First-principles data

ScTa$_4$Fe$_5$ (P4/mmm) was studied in MS-B86bl, where its formation energy from the elements equals -0.20 eV atom⁻¹.
Within GGA-PBEsol, Mo$_2$Ir$_3$Co$_3$ (Pm) (+1% uniaxial strain along [100]) is found to have a mean atomic volume of 12.9 Å³/atom.
Within PBEsol+DMFT, AlCo$_3$ (Pm$\bar{3}$m) (-1.5% biaxial strain in the (001) plane) is found to have a long-time d-shell moment in the paramagnet (maximum over sites) of 0.579 Bohr magnetons, a largest unscreened (instantaneous) d-shell local moment of 1.511 Bohr magnetons and a mass enhancement m*/m of 1.956.
AuSnSb (P3m1) was studied in MS0, where its formation energy from the elements equals -0.19 eV atom⁻¹.
Ga2SiSe (Aem2) was studied in MACE-MPA-0 (machine-learned potential), where its mean atomic volume equals 23.6 Å³/atom.
Within HSE06, Ba$_2$SrO$_3$ (Immm) (Immm order) is found to have a mean atomic volume of 19.8 Å³/atom.
NiPtBi$_3$ (P2$_1$/m) (+0.75% uniaxial strain along [001]) was studied in HSE06, where its calculated energy band gap equals 0.00 eV.
HfS (I4$_1$md) was studied in HSE06 (remark: doubtful), where its calculated energy band gap equals 0.36 eV.